Substitutional Te (Te(C)) in cubic diamond (C) was studied in DD-RSH-CAM (remark: this charge state isn't settled), where its shortest Te–C bond length, q = +1 equals 1.89 Å, its displacement of Te from the lattice site in charge state +1 equals 0.13 Å, its shortest Te–C bond length, q = 0 equals 1.91 Å, its displacement of Te from the lattice site in charge state 0 equals 0.22 Å, its shortest Te–C bond length, q = -1 equals 1.98 Å and its displacement of Te from the lattice site in charge state -1 equals 0.58 Å.